First-principles data

Within r²SCAN molecular dynamics, the recoil ejection of Br from the surface of initially bare Si(100), with buckled dimers (p(2×2)), then modified (added Br: 6.8 per nm²) (kick along the outward normal to the Br atom, which has 1 Br-Si bond to the surface and is outermost, 1.18 nm² cell at 0 K, one trajectory after a recoil of 4.868 eV) is found to have a rise of the Br (at 16.15 fs) of 0.53 Å, a rise of the Br (at 34.85 fs) of 1.06 Å, a rise of the Br (at 53.53 fs) of 1.50 Å, a rise of the Br (at 81.35 fs) of 2.00 Å and a rise of the Br (at 121.1 fs) of 2.53 Å.